## potassium tetrafluoroargentate(II) (K$_2$AgF$_4$) (#14), (010) slab, F termination above K, from the bulk band edges
HSE06 hybrid DFT results
electron affinity: 3.58 eV

## Zn2InPN4 (Pmn21), (010) surface, ending in Zn2N2 over N, from the bulk band edges
HSE06 hybrid DFT results
electron affinity: 3.17 eV

## TlMnAs3S6 (P31c), (11-20) surface, ending in S over As, S, S (out of AsS), As and TlMnS, from the bulk band edges
r2SCAN meta-GGA results
electron affinity: 4.06 eV

## BaTeSe3 (Pnma), (001) surface, ending in Se over Ba, from the bulk band edges
r2SCAN+rVV10 results
electron affinity: 3.36 eV